Simulation summary

triclinic Ag5O2(PO4)2 (#2)
functional: DFT-r2SCAN
44 component of the elastic stiffness tensor in Voigt notation: 30.3 GPa
55 component of the elastic stiffness tensor in Voigt notation: 37.3 GPa
66 component of the elastic stiffness tensor in Voigt notation: 38.7 GPa
14 component of the elastic stiffness tensor in Voigt notation: -6.1 GPa
15 component of the elastic stiffness tensor in Voigt notation: -15.2 GPa
16 component of the elastic stiffness tensor in Voigt notation: 29.4 GPa

orthorhombic CoPt2 (#62)
functional: DFT-r2SCAN
11 component of the elastic stiffness tensor in Voigt notation: 381 GPa
12 component of the elastic stiffness tensor in Voigt notation: 196 GPa
13 component of the elastic stiffness tensor in Voigt notation: 144 GPa
22 component of the elastic stiffness tensor in Voigt notation: 333 GPa
23 component of the elastic stiffness tensor in Voigt notation: 208 GPa
33 component of the elastic stiffness tensor in Voigt notation: 368 GPa

monoclinic LiAl(NH2)4 (#14)
functional: r2SCAN+rVV10
44 component of the elastic stiffness tensor in Voigt notation: 14.0 GPa
55 component of the elastic stiffness tensor in Voigt notation: 13.5 GPa
66 component of the elastic stiffness tensor in Voigt notation: 11.7 GPa
15 component of the elastic stiffness tensor in Voigt notation: 1.0 GPa
25 component of the elastic stiffness tensor in Voigt notation: 1.3 GPa
35 component of the elastic stiffness tensor in Voigt notation: -0.8 GPa

orthorhombic MoRh2Cu (#59)
functional: DFT-r2SCAN
44 component of the elastic stiffness tensor in Voigt notation: 82.1 GPa
55 component of the elastic stiffness tensor in Voigt notation: 71.8 GPa
66 component of the elastic stiffness tensor in Voigt notation: 74.1 GPa